Task: estimate the PBEsol+DMFT result for Ir4NiCu5 (space group P3m1).
Answer: highest long-lived on-site d-electron moment in the paramagnetic (PM) phase 0.248 μ_B, largest instantaneous d-electron local moment 1.019 μ_B and ratio of the quasiparticle effective mass to the band mass 1.169

Q: What does PBEsol give for NiGeF4 (space group C2/c)?
A: The atomic volume is 12.5 Å3/atom.

As measured, CoS (β, P63/mmc) has a formation enthalpy of -19.8 kcal/mol (298 K).
Task: estimate the r2SCAN result for CoS (space group P6_3/mmc).
Answer: E_form -0.12 eV atom⁻¹

Q: What does EV93 give for Na3Mn2BiO6 (space group C2) (+1.5% isotropic strain within the (001) plane)?
A: The net magnetization is 0.00 μB/atom.

Q: What does WC give for L12 VPd3 (+1% biaxial (001) strain at constant perpendicular cell length)?
A: The calculated band-gap energy is 0.00 eV.

Q: What does PBEsol give for Mg2MnWO6 (space group P21/c) (spins alternating (001) planes)?
A: The atomic volume is 10.4 Å3/atom.

Task: estimate the r²SCAN-L result for CrZn3Se4 (space group P-43m) (spins ferromagnetic).
Answer: density of states within about 0.4 eV of the Fermi energy 0.456 states/eV per atom, spin polarisation in the vicinity of the Fermi level 100 % and max. atomic spin moment m_s 3.514 μ_B

Q: What does r²SCAN+rVV10 give for Sn3TiS4Se4 (space group P2/m) (remark: doubtful: the gap is so narrow that the bands may be crossed or inverted)?
A: The calculated minimum direct band gap is 0.598 eV.

Q: What does MS2 give for TlAgMnSnCl6 (space group R3)?
A: The harmonic mean of the directional hole effective masses is 0.839 m_0 and the max. atomic spin moment m_s is 4.383 μ_B.

Task: estimate the WC result for FeNiAs (space group P-62m) (spins up-up-down).
Answer: density of states within about 0.2 eV of the Fermi energy 0.871 states/eV per atom, spin polarisation in the vicinity of the Fermi level -7.00 % and max. atomic spin moment m_s 2.398 μ_B

Q: What does LDA give for ordered Sn0.5Ge0.4375Si0.0625 (space group P3m1) (+1.5% isotropic strain within the (11-20) plane)?
A: The density of states within about 0.4 eV of the Fermi energy is 0.146 states/eV per atom.

Q: What does r²SCAN+D3(BJ) give for TiW3S4Se4 (space group P3m1)?
A: The cell parameter a is 3.267 Å, the lattice parameter c is 25.32 Å, the mass density is 7.402 g/cm^3 and the nearest-neighbor distance averaged over all atoms is 2.451 Å.

Task: estimate the r2SCAN result for MnSO4 (space group Cmcm) (-3.6% biaxial strain in the (001) plane).
Answer: longest O bond length in the first coordination shell 1.493 Å and lattice strain Δd/d_0 of the (001) planes 3.862 %

Task: estimate the r²SCAN+SOC result for Mg6MnAs2 (space group P3).
Answer: net magnetization 0.41 μB/atom

As measured, unstrained CuGaS2 (chalcopyrite, I-42d) has a band gap of 2.38 eV (298 K).
Task: estimate the PBEsol+D3(BJ) result for chalcopyrite CuGaS2 (-1.2% isotropic strain within the (110) plane).
Answer: calculated minimum direct band gap 0.871 eV

Task: estimate the non-SCC DFTB+LJ (tight binding) result for C30H12O4 (space group P-1) (at 4 GPa) (remark: doubtful).
Answer: average electron effective mass 4.38 m_0

Q: What does PBEsol give for BaZnGe2O6 (space group R-3)?
A: The incompressibility is 108 GPa.

Q: What does PBEsol give for Mn2RhSe4 (space group C2/m) (120° spin spiral)?
A: The nearest-neighbor distance averaged over all atoms is 2.457 Å.

Task: estimate the rSCAN result for SrCoHgGa2 (space group P4/mmm) (remark: doubtful: it includes the strain energy of another functional's geometry).
Answer: E_form -0.26 eV atom⁻¹

Q: What does r2SCAN give for Mo4Co2NiRu (space group Pmm2)?
A: The calculated band-gap energy is 0.00 eV.

Q: What does PET-MAD-S 1.6 (machine-learned potential) give for In4N3P (space group Cm) (+2.4% isotropic strain within the (001) plane)?
A: The atomic volume is 18.2 Å3/atom.

Q: What does r2SCAN give for Mg2CdZn4O7 (space group R3m)?
A: The atomic volume is 12.4 Å3/atom.

Task: estimate the PBEsol result for Nb3Mn5Co3Zn (space group P3m1).
Answer: cell parameter a 4.699 Å, lattice parameter c 7.677 Å, mass density 9.000 g/cm^3 and nearest-neighbor distance averaged over all atoms 2.439 Å

Task: estimate the HSE06 result for ordered W1.5Mo0.5CuAl5 (space group P4/mmm) (+1% isotropic strain within the (001) plane) (remark: doubtful: the average over energy may be far from the value at the Fermi level itself, and can even change the other way).
Answer: density of states within about 0.4 eV of the Fermi energy 0.075 states/eV per atom

Task: estimate the LDA result for MgAuBi (space group P6_3/mmc).
Answer: atomic volume 21.8 Å3/atom

Task: estimate the HSE06 result for HfO2 (space group Pa-3).
Answer: average electron effective mass 0.65 m_0

Q: What does SevenNet-l3i5+D3(BJ) (machine-learned potential) give for RbGdSeS (space group P2/m)?
A: The E_form is -1.89 eV atom⁻¹.

Task: estimate the PBEsol result for CoPd3Pt3 (space group R3m) (ferromagnetic).
Answer: net magnetization 0.44 μB/atom

Task: estimate the SevenNet-l3i5 (machine-learned potential) result for Cd4OS3 (space group Pmn2_1) (under uniaxial strain of -1.5% in the [100] direction).
Answer: E_strained − E_unstrained 0.763 meV atom⁻¹ and axial stress under uniaxial loading (tensile positive) -0.691 GPa

Task: estimate the PBEsol result for WTi2IrO8 (space group Cmm2).
Answer: density of states within about 0.4 eV of the Fermi energy 0.197 states/eV per atom

Q: What does PET-OMAD-S (machine-learned potential) give for Au2In4Sn (space group I4mm)?
A: The E_form is -0.08 eV atom⁻¹.

Q: What does PBEsol give for Fe2Pt2PdNi2 (space group C2/m)?
A: The minimum first-shell distance around Pd is 2.603 Å and the longest Pd bond length in the first coordination shell is 2.674 Å.